Simulation summary

We ran r2SCAN on the S_O defect in sapphire (aluminum(III) oxide) (charge state +4, S relaxed off-center, resembling an interstitial–vacancy pair) and found that its on-site force constant of S along the softest direction is 21.7 eV/Å², its on-site IFC of S (intermediate axis) is 32.4 eV/Å² and its S self-force constant along the stiffest principal axis is 33.3 eV/Å².